* copper (Fm-3m), cleavage along a (100) plane doped with Ru at Cu sites, Γ_Ru = 3.92 nm⁻² (1 per 4 primitive 2D cells), cell charge q = 0, cleaved between atomic planes spaced by 1.79 Å: DFT (r2SCAN) (remark: not checked against measurements) rigid ΔW_sep per Ru atom (doped minus pure crystal) 0.53 eV, maximum traction under rigid separation 26.1 GPa, relative shift of the maximum traction from the pure-crystal value 10.9 %